1. ReS₂Se₂W [Pm], biaxial ε∥ = +3%, (001) plane: r²SCAN calculated bandgap energy 0.00 eV